Calculated properties

Within r2SCAN + T-matrix and Boltzmann transport, Au<sub>Si</sub> in 4H-silicon carbide [P6<sub>3</sub>mc, no. 186] (4H crystal, h site of the Si sublattice, uncharged defects, spin 2S = 3, n<sub>def</sub> = 1×10²⁰ cm⁻³) (remark: this method missed its lab check; leaves out scattering by the defect's spin or reorientation) is found to have a mean phonon-defect scattering rate (2 THz) of 10 ns⁻¹, a mean phonon-defect scattering rate (3 THz) of 1200 ns⁻¹, a mean phonon-defect scattering rate (4 THz) of 75 ns⁻¹, a mean phonon-defect scattering rate (6 THz) of 40 ns⁻¹, a mean phonon-defect scattering rate (8 THz) of 64 ns⁻¹ and a mean phonon-defect scattering rate (12 THz) of 97 ns⁻¹.